Computed values

Formula  System  Functional  Remark  Result
luzonite-type Ga0.75Al0.25As  Ag_Ga center, ordered phase of the alloy  r2SCAN meta-GGA  the spin is unsure  number of unpaired spins in charge state -1 1; number of unpaired spins in charge state -2 0.0; on-site magnetic moment of Ag in the -1 charge state, integrated over the PAW sphere 0.13 Bohr magnetons
the gas-phase protolysis Al(CH3CH(CH3)O)(CH3)2 + CH3SH → Al(CH3CH(CH3)O)(CH3S)(CH3) + CH4  -  PW6B95-D3(BJ)//ωB97X-D3(BJ)  the same calculation in ωB97M-V missed its lab check on activation energies  ΔH‡ (298 K, singlet path, vs. separated reactants) 19.3 kJ mol⁻¹
reaction Cu(acac)2(g) + SiH4(g) → Cu(s) + SiH3OC(CH3)(CHC(CH3)(O))(g) + CH3CHCH2(g) + 1/2 C2H4(g) + CO2(g)  acac: acetylacetonate  ωB97M-V with measured sublimation enthalpies  this method missed its lab check  reaction enthalpy at 298 K -0.67 eV
vacancy-compensated Eu-doped Hf0.5Zr0.5O2 (monoclinic, P21/c) with 12.5% Eu on cation sites and 3.12% vacancies on O sites  fully relaxed, single Hf14Zr14Eu4O62 SQS  HSE06 on r2SCAN+rVV10 geometries  not checked against measurements; 4f levels left out  ΔE_HOMO relative to the polar Pca2_1 phase, aligned at the anions -0.02 eV; conduction band edge relative to that of the polar Pca21 phase, with levels aligned at the anions -0.08 eV
(2×1) Ge(100) with one bromine atom chemisorbed on each atom of the surface dimers  etch step (*Ge)GeBr3 + HBr(g) → *GeH + GeBr4(g) (HBr breaking the last Ge-Ge back bond; once the site has reacted with 2 HBr), 1.28 nm² slab model  HSE06-D3(BJ)//r2SCAN+rVV10  r2SCAN+rVV10 missed its lab check on barriers; a barrierless path may exist; a higher saddle may lie on the way; includes the strain of a crowded layer; may include the relief of strain in an etched pit; the saddle covers only a later part of the step; the saddle covers only part of the step  E_a,rev (from adsorbed products) 1.95 eV
the reaction CH3CH2I* → C2H5* + I* on Ru(0001) precovered with 1.9 (MeCp) per nm²  1.59 nm² cell  r2SCAN+rVV10//rev-vdW-DF2  the same calculation in rev-vdW-DF2 missed its lab check on clean surfaces' barriers; further bonds break past the saddle  activation energy (E_a) relative to the adsorbed reactant state 0.13 eV; E_a of the reverse step, with the products adsorbed apart as the reference 2.02 eV
GaN  Li_Ga-Si_Ga complex, charge 0, spin 1/2, about Cs symmetry, nucleus: Si with 4 N at 1.73 to 1.79 Å, part of the defect, 5.13 Å from the atom with the most spin  DD-PBE0 on HSE06 geometries  the isotropic part lacks core polarization  A_iso(²⁹Si) -0.21 MHz; A_dip(²⁹Si) (A∥ = A_iso + 2A_dip) -0.15 MHz
non-crystalline In–Ga–Zn oxide with [In]:[Ga]:[Zn] = 1:4:1  O atom (bonded to 1 In, 1 Ga and 1 Zn; 2.71 Å from the defect) at an O vacancy holding one H (charge -1; as H on metal; the missing O was bonded to 2 Ga and 1 Zn; nearest metals Ga at 1.5 Å, Ga at 1.5 Å, Zn at 2.1 Å, Zn at 3.5 Å and Zn at 3.6 Å)  r2SCAN meta-GGA  not checked against measurements; a learned potential made the glass; metals trap two of the electrons, and in HSE06 such forms are almost never as stable as charge +1; without the cell's charged background, about 0.2 eV higher per unit of positive charge; with the core hole its sign may differ  O 1s BE shift (initial state only) vs. mean O BE of the defect-free film -0.60 eV; defect-induced initial-state shift in the O 1s binding energy of the same atom 0.17 eV
monoclinic HfO2(-111), starting from the bare surface, with 2 Br put in place of O at 3.1 per nm²  recoil ejection of Hf from the surface, kick along the outward normal to the Hf atom, which has 5 Hf-O and 2 Hf-Br bonds to the surface and lies 2.43 Å below the highest atom, 1.31 nm² cell at 0 K, one trajectory after a recoil of 18.24 eV, the departing fragment being the kicked atoms with any ligands that hung on them, less any that have broken away  r2SCAN molecular dynamics  may be off, as the trajectory didn't conserve energy well  restoring force acting on the outgoing fragment, t = 13.35 fs 6.92 eV/Å; restoring force acting on the outgoing fragment, t = 24.68 fs 8.99 eV/Å; restoring force acting on the outgoing fragment, t = 40.73 fs 7.00 eV/Å; restoring force acting on the outgoing fragment, t = 58.73 fs 6.21 eV/Å; restoring force acting on the outgoing fragment, t = 85.73 fs 1.53 eV/Å; restoring force acting on the outgoing fragment, t = 121.73 fs -0.63 eV/Å
hafnon (HfSiO4)  Y_Hf-V_O complex, charge 0, spin 1/2, about Cs symmetry, nucleus: Si with 3 O at 1.61 to 1.62 Å, with the most spin  DD-PBE0 on HSE06 geometries  this charge is never the stable one; the isotropic part lacks core polarization  A_iso(²⁹Si) -556 MHz; A_dip(²⁹Si) (A∥ = A_iso + 2A_dip) -44.1 MHz
Ru/o-Hf0.5Zr0.5O2/Ru stack in short circuit ((111)-oriented Pca2_1 film, (0001)-oriented metal)  6 cation planes thick, ordered alloy, hcp Ru strained to fit the film, abrupt single-domain model, polarization counted from cubic fluorite, with Sn in place of all the outermost cations at its top interface, at the top electrode  RPBE on r2SCAN+rVV10 geometries  the same calculation in r2SCAN+rVV10 missed its lab check; includes any change in the interface's bonding  change in electron barrier height on polarisation reversal (pointing away from the electrode minus towards it) 0.30 eV
aqueous cleavage of the Si-O bond of Si(OSi(OH)3)F2-OSi(OH)3 (a cluster model of SiO2) by water (helped by H3PO4)  3 additional explicit H₂O, etchant at 1 mol L⁻¹, associative reaction path  B3LYP-D4/C-PCM  this method missed its lab check  rise in G at 25 °C evaluated between the same two points as the ωB97M-V barrier 26.8 kJ mol⁻¹
CH3C* dissociation into CH3* and C* on Rh(100)  -  optB88-vdW//rev-vdW-DF2  the same calculation in rev-vdW-DF2 missed its lab check  activation energy (E_a) relative to the adsorbed reactant state 1.19 eV
H2O2* → OOH* + H* on Ir(111) with 2.5 Me-amd per nm²  1.61 nm² cell, Me-amd: N,N'-dimethylacetamidinate  r2SCAN+rVV10//rev-vdW-DF2  the same calculation in rev-vdW-DF2 missed its lab check on clean surfaces' barriers  activation energy (E_a) relative to the adsorbed reactant state 0.41 eV
hexagonal La2O3  Hf_La-V_La complex, charge -1, spin 1/2, about C1 symmetry, nucleus: O with 1 O at 2.20 Å and 5 La at 2.50 to 2.86 Å, with the most spin  HSE06 hybrid DFT  this charge is never the stable one; not fully relaxed  integrated p spin density inside the atomic PAW sphere 0.448 electrons
gas-phase abstraction Rh(EtCp)(cod) + OH → Rh(cyclo[C(CHCH3)CHCHCHCH])(cod) + H2O  cod: 1,5-cyclooctadiene  ωB97X-D3(BJ)  -  length of the first reactant's carbon–hydrogen bond undergoing reaction 1.10 Å; Mayer bond order of the reacting C-H bond in the first reactant 0.93; q_Hirshfeld(Rh) in the first reactant 0.35 e; Hirshfeld partial charge on C at the reaction center of the first reactant -0.07 e